{"formula": "elementary step Ru(CO)₅* → Ru(CO)₄* + CO* on the Ru/Si-terminated (110) surface of RuSi in the CsCl structure type", "xc": "harmonic transition-state theory on rev-vdW-DF2", "remark": "this method missed its lab check on barriers; it probably has a faster way to split; further bonds break past the saddle", "log10 of the rate constant of the forward reaction in s⁻¹ at 200 °C": 10.0, "log10 of the rate constant of the forward reaction in s⁻¹ at 300 °C": 10.4, "log10 of the rate constant of the forward reaction in s⁻¹ at 400 °C": 10.7, "base-10 logarithm of the per-site reverse rate constant in s⁻¹ at 300 °C and unit coverages": -4.2, "log10 of the reactive sticking coefficient at 300 °C": 0.0}
{"formula": "ring-opening step cyclo[C(CCH₂)CCCHCH]* → CH₂CC(C)CHCHC* on Ni/Si-terminated NiSi(111)", "xc": "harmonic transition-state theory on optB88-vdW//rev-vdW-DF2", "remark": "the same calculation in rev-vdW-DF2 missed its lab check on barriers; the surface itself rearranges; the barrier may be too low, as DFT didn't follow the whole path; a much lower path may exist", "log10 of the rate constant of the forward reaction in s⁻¹ at 200 °C": -8.6, "log10 of the rate constant of the forward reaction in s⁻¹ at 300 °C": -4.9, "log10 of the rate constant of the forward reaction in s⁻¹ at 400 °C": -2.4, "log₁₀ of the backward rate constant k_b (s⁻¹) at 300 °C": 4.1}
{"formula": "gaseous Co(CO)2(NO)", "case": "name: dicarbonyl(nitrosyl)cobalt", "xc": "ωB97M-V//ωB97X-D3(BJ)", "remark": "not checked against measurements; unsure, as CCSD(T) disagrees; spin-contaminated", "AIE [eV]": 7.26, "anion vertical detachment energy [eV]": 1.97}
{"formula": "Lu + Ir system (two neutral atoms in free space)", "case": "head-on approach along the lowest potential curve found, at the stated c.m. energy", "xc": "scalar-relativistic MP2", "remark": "not checked against measurements; less sure, as one determinant describes the pair poorly", "minimum approach distance at an energy of 300 eV [Å]": 0.976}
{"formula": "amorphous Si3N4 with 4.3 NH2 and 4.3 NH per nm²", "case": "C atom (bonded to 3 H and N; one of 6 alike) of intact adsorbed ZrCp(NMe2)3, coverage 0.86 per nm²", "xc": "HSE06 ΔSCF on r2SCAN+rVV10 geometries", "remark": "its lab check passed, but had no case like this; one small patch, and a learned potential made the glass; the surface is metastable, as it has a lower form; partly dissociated, with a bond stretched by over 18%; a bond of the surface opens", "C 1s binding energy (referenced to the vacuum level of the adsorbate-free surface, calibrated to one measured line) [eV]": 290.24}
{"formula": "HNMe2 adsorbed on fluorinated α-Al2O3(0001), with 15.3 bridging F per nm²", "case": "undissociated, 0.73 molecules/nm²", "xc": "r2SCAN+rVV10", "E_def,surf [eV]": 0.00, "deformation energy of the adsorbate [eV]": 0.00, "adsorbate-surface interaction energy relative to the deformed fragments [eV]": -0.27, "E_ads,nl (nonlocal dispersion part of the adsorption energy) [eV]": -0.19}
{"formula": "the gas-phase ligand exchange RuOF4 + AlCl3 → RuOClF3 + AlCl2F", "xc": "PW6B95-D3(BJ) on a saddle from the learned potential OrbMol-v2", "remark": "not checked against measurements; DFT didn't confirm this saddle", "E_el(TS) − E_el(separated reactants) for singlet step 1 of 2 [kJ/mol]": -71.3}
{"formula": "an isolated pair of neutral Pt and Pb atoms", "case": "lowest electronic state found, head-on collision, by centre-of-mass energy", "xc": "scalar-relativistic CCSD(T)", "remark": "not checked against measurements; lacks spin-orbit coupling, which matters here", "minimum approach distance at an energy of 1 eV [Å]": 1.937, "minimum approach distance at an energy of 3 eV [Å]": 1.881, "minimum approach distance at an energy of 10 eV [Å]": 1.753, "minimum approach distance at an energy of 30 eV [Å]": 1.569, "minimum approach distance at an energy of 100 eV [Å]": 1.311}
{"formula": "the reaction CCHCHCHC* → CCHCHCC* + H* on Al/Ni-terminated NiAl(110)", "xc": "rev-vdW-DF2", "remark": "not checked against measurements", "reaction energy E_rxn, non-interacting separate adsorbates [eV]": 0.73}
{"formula": "gas-phase reaction Al(C2H5)2(EtCp) → AlH(C2H5)(EtCp) + C2H4", "xc": "CCSD(T)//PBE0-D3(BJ)", "remark": "the same calculation in ωB97M-V missed its lab check", "enthalpy change for the reaction at 298 K [kJ/mol]": 110.6}
{"formula": "gas-phase dissociative electron attachment e⁻ + PCl2(OtBu) → PCl2 + OtBu⁻", "xc": "B2GP-PLYP-D3(BJ)//ωB97X-D3(BJ)", "remark": "not checked against measurements", "thermodynamic energy threshold E_thr at 0 K [eV]": 1.89}
{"formula": "W(110) bearing 3.5 terrace F per nm²", "case": "etch step *WOF + *F → WOF2(g) (the W is an adatom, and takes F from the terrace), surface area of 1.13 nm² per cell", "xc": "r2SCAN+rVV10", "W-F separation at the saddle point (bond formed in the reaction) [Å]": 2.78, "W-F separation at the saddle point (bond broken in the reaction) [Å]": 3.28, "minimum possible magnitude of the TS imaginary frequency [1/cm]": 82}
{"formula": "ZnO (zinc oxide)", "case": "(Cu_Zn + V_Zn) complex, charge -2, spin 1/2, about Cs symmetry, nucleus: O with 3 Zn at 1.95 to 1.96 Å and 1 Cu at 2.08 Å, 2.08 Å from the atom with the most spin, mean of 2 alike", "xc": "r2SCAN on HSE06 geometries", "remark": "in a test radical the isotropic part was over 25% off the all-electron value", "isotropic part of the ¹⁷O hyperfine tensor [MHz]": -26.3, "uniaxial hyperfine constant b of the oxygen-17 nucleus (A∥ = a + 2b) [MHz]": -8.80}
{"formula": "Si (silicon)", "case": "Ruᵢ defect, charge -1, spin 1/2, about D2d symmetry, nucleus: Si with 4 Si at 2.35 to 2.36 Å, 4.51 Å from the atom with the most spin, mean of 8 alike", "xc": "DD-PBE0 on HSE06 geometries", "atomic spin population (Voronoi partitioning) [electrons]": 0.011}
{"formula": "CC(O)O* dissociation into CO₂* and C* on Rh(211)", "xc": "harmonic transition-state theory on optB88-vdW//rev-vdW-DF2", "remark": "the same calculation in rev-vdW-DF2 missed its lab check on barriers", "log10 of the rate constant of the forward reaction in s⁻¹ at 200 °C": 4.9, "log10 of the rate constant of the forward reaction in s⁻¹ at 300 °C": 6.5, "log10 of the rate constant of the forward reaction in s⁻¹ at 400 °C": 7.7, "base-10 logarithm of the per-site reverse rate constant in s⁻¹ at 300 °C and unit coverages": 4.3}
{"formula": "InGaZnO₄ (IGZO)", "sg": "P2/m", "case": "Nᵢ defect, Ga and Zn ordered in rows, charge +1, spin 1, about Cs symmetry, nucleus: O with 1 N at 1.24 Å, 1 Ga at 2.11 Å and 1 In at 2.31 Å, 1.24 Å from the atom with the most spin", "xc": "r2SCAN on HSE06 geometries", "remark": "this charge is never the stable one", "¹⁷O quadrupole coupling constant [MHz]": -6.78, "atomic spin population (Voronoi partitioning) [electrons]": 0.537}
{"formula": "RuAl (CsCl prototype), Σ5 (210)[001] symmetric tilt GB, Cl on Al site", "case": "most open Al substitutional site, solute coverage 1/1.19 nm⁻²", "xc": "r2SCAN", "remark": "not checked against measurements", "energy of the segregated solute minus that of the solute on a substitutional site in bulk RuAl [eV]": -0.45}
{"formula": "3-layer MoSe₂ slab with the stacking sequence AbA-CaC-AbA", "case": "sites labeled bottom to top, uppercase for anions, external vertical field D/ε0, upward taken as positive, frozen geometry, potential in the vacuum above minus that below, external linear potential removed", "xc": "HSE06 on r2SCAN+rVV10 geometries", "remark": "not checked against measurements", "potential step under an external out-of-plane electric field of -2 V/nm [mV]": -3318.5, "potential step under an external out-of-plane electric field of 0 V/nm [mV]": 0.0, "potential step under an external out-of-plane electric field of 2 V/nm [mV]": 3318.3}
{"formula": "gas-phase DI process e⁻ + Rh(OH)₂ → 2e⁻ + Rh(OH)⁺ + OH", "xc": "r2SCAN-D4//ωB97X-D3(BJ)", "remark": "not checked against measurements; a ground state's spin is unsure", "thermodynamic energy threshold E_thr at 0 K [eV]": 11.65}
{"formula": "amorphous In-Ga-Zn oxide (In:Ga:Zn = 2:2:1)", "case": "O atom (bonded to 1 In, 2 Ga and 1 Zn at 1.87 to 2.43 Å), defect-free, quenched sample 6", "xc": "r2SCAN with semicore states", "remark": "such values missed their lab check; a learned potential made the glass; the sign means little, as η is near 1", "¹⁷O quadrupole coupling constant (C_Q) [MHz]": -3.39}
{"formula": "polar orthorhombic (Pca21) ZrO2 with uncompensated vacancies on 1.56% of the O sites", "case": "stress-free, Zr32O63 cell, uniform polarization reversal with oxygen crossing the cation planes, through Pbcm", "xc": "HSE06 on r2SCAN+rVV10 geometries", "remark": "not checked against measurements", "transition-state energy for polarization switching, relative to the initial polar state [meV per formula unit]": 155.8}
{"formula": "Mg in place of Al at the 180° domain wall on (21-30) in wurtzite AlN", "case": "an IDB* with a kink every 2½ cells, whose step moves those kinks, at -2% biaxial strain across the polar axis, charge -1, one defect per 81 Å² of wall", "xc": "LDA on r2SCAN+rVV10 geometries", "remark": "not checked against measurements; uncorrected for its images' field, which can attract the wall", "absolute energy difference between the two domains [eV]": 0.000}
{"formula": "gas-phase abstraction from Pt(CH₃)₂(CO)₂ by atomic hydrogen to form Pt(CH₂)(CH₃)(CO)₂ and H₂", "xc": "transition-state theory with Eckart tunneling on PBE0-D3(BJ)//ωB97X-D3(BJ)", "remark": "not checked against measurements", "base-10 logarithm of the limiting high-pressure rate constant k_∞ in cm³ molecule⁻¹ s⁻¹ at 100 °C": -12.9, "base-10 logarithm of the limiting high-pressure rate constant k_∞ in cm³ molecule⁻¹ s⁻¹ at 200 °C": -12.5, "base-10 logarithm of the limiting high-pressure rate constant k_∞ in cm³ molecule⁻¹ s⁻¹ at 300 °C": -12.2, "base-10 logarithm of the limiting high-pressure rate constant k_∞ in cm³ molecule⁻¹ s⁻¹ at 400 °C": -11.9}
{"formula": "a-In–Ga–Zn–O with cation ratio In:Ga:Zn = 1:3:6", "case": "O atom (bonded to 2 Ga and 1 Zn; 2.98 Å from the defect) at an O vacancy (charge 0; the missing O was bonded to 1 In, 2 Ga and 1 Zn; nearest metals Ga at 1.6 Å, Ga at 1.7 Å, Zn at 1.8 Å, In at 2.8 Å and Ga at 3.2 Å)", "xc": "LAK on r2SCAN geometries", "remark": "such values missed their lab check; a learned potential made the glass", "¹⁷O quadrupole coupling constant (C_Q) [MHz]": 4.51}